DFT results

gaseous GeCl2Br2, name: dibromodichlorogermane by ωB97M-V without VV10//ωB97X-D3(BJ) (remark: not checked against measurements) -> orientationally averaged static electronic polarizability 14.9 Å^3
gaseous GeCl2I, name: dichloroiodogermyl radical by ωB97M-V without VV10//ωB97X-D3(BJ) (remark: not checked against measurements) -> orientationally averaged static electronic polarizability 14.6 Å^3
gaseous Mo(iPr)F5, name: pentafluoro(isopropyl)molybdenum by ωB97M-V without VV10//ωB97X-D3(BJ) (remark: not checked against measurements) -> orientationally averaged static electronic polarizability 13.0 Å^3
gaseous RuBr3, name: ruthenium tribromide by ωB97M-V without VV10//ωB97X-D3(BJ) (remark: not checked against measurements) -> orientationally averaged static electronic polarizability 16.8 Å^3